Computed values

| formula | space group | system | functional | As nearest-neighbour distance at the dislocation core (q = 0) [Å] | Loewdin partial charge of the arsenic atom at the dislocation core, for overall defect charge 0 [e] | separation between the most favourable binding site and the centre of the dislocation core in charge state 0 [Å] | excess Voronoi volume, in the undecorated dislocation core, of the lowest-energy site for defect charge 0 [%] |
|---|---|---|---|---|---|---|---|
| InP | F-43m | arsenic on the phosphorus sublattice at the P-core 30° Shockley partial dislocation, Burgers vector 1/6⟨112⟩, line along ⟨110⟩, glide plane (111), core structure: glide set, with its core atoms paired along the line, one defect per 16.7 Å of line | DFT-r2SCAN | 2.65 | -0.28 | 3.7 | 5.9 |